Calculated properties

Nb at the Σ7 (321)/[-111] symmetric tilt GB in bcc Mo, A = 0.93 nm² per solute by GGA-PBEsol (remark: only its sign in r2SCAN was checked against measurements) -> Δ(2γ_int) per solute atom in the Rice-Wang model, solute at its most stable site on either fracture surface (negative = embrittling) 0.12 eV
O at the Σ17 (410) symmetric tilt grain boundary ([001] tilt axis) in fcc Cu, A = 0.79 nm² per solute by RPBE (remark: only its sign in r2SCAN was checked against measurements) -> Δ(2γ_int) per solute atom in the Rice-Wang model, solute at its most stable site on either fracture surface (negative = embrittling) -0.91 eV